{"compound": "Y-Mg-Zn compound Y5MgZn4", "space_group": "P4/mmm", "system": "(101) surface plane, YZn-terminated, with YZn and YMg beneath", "method": "r2SCAN", "γ_surf [J/m2]": 1.34}
{"compound": "BaBiO(BO3)", "space_group": "Pnma", "system": "(001) surface, ending in Ba over 2 O, from the bulk band edges", "method": "HSE06", "valence band maximum below the vacuum level [eV]": 5.55}
{"compound": "U-Au-Al compound UAu2Al", "space_group": "Pnma", "system": "(001) surface plane, terminated by 2 Au, with UAl beneath", "method": "r2SCAN", "γ_surf [J/m2]": 1.23}
{"compound": "KCdSb (potassium cadmium antimonide)", "space_group": "P4/nmm", "system": "lithium incorporated on the cadmium sublattice, in the growth that favours it most", "method": "r2SCAN+rVV10 with HSE06 band edges", "formation energy for E_F in the middle of the band gap [eV]": -0.18}